Computed values

compound; space group; theory; second-order elastic constant C44 [GPa]; Poisson's ratio from the Hill-averaged bulk and shear moduli; polycrystalline longitudinal sound velocity [km s⁻¹]; shear sound speed (polycrystalline) [km s⁻¹]; θ_D from the mean sound velocity [K]
MoAu₅; No. 189; EAM (force field); 21.59; 0.416; 3.346; 1.270; 166.2